Computed values

Crystal	Symmetry	System	Method	Result
Pt	#225	Mg on a lattice site, on 1 of 27 sublattice sites	HSE06	ΔE_sub -3.05 eV
gold silver antimonide (Au4Ag7Sb)	#12	(100) surface, film thickness 13.0 Å	PBEsol	surface energy γ 1.11 J m-2